[HISS] AlRh2NiC (P4/mmm): theoretical band gap = 0.00 eV